Calculated properties

r2SCAN+rVV10 predicts that the reaction Ta-O-H* + SiH3(NiPr2) → Ta-O-SiH3* + HNiPr2 (next cycle's ligand exchange; following O-H* + TaCl5 → O-TaCl4* + HCl and then O-TaCl4* + H2O → O-TaCl3(OH)* + HCl and then O-TaCl3(OH)* + H2O → O-TaCl2(OH)2* + HCl and then O-TaCl2(OH)2* + H2O → O-TaCl(OH)3* + HCl and then O-TaCl(OH)3* + H2O → O-Ta(OH)4* + HCl; the grafted Ta is bonded to one O and one OH of the surface) on SiO2(101) (α-cristobalite, 4.9 single silanols/nm²) (in-plane supercell area of 1.63 nm²) (remark: the saddle covers only a later part of the step; charges from the smooth valence density) has a Bader charge of the reacting O atom at the transition state of -1.12 e, a Bader charge of the reacting H atom at the transition state of 0.52 e, a Bader charge of the reacting Si atom at the transition state of 2.70 e and a Bader charge of the reacting N atom at the transition state of -1.39 e.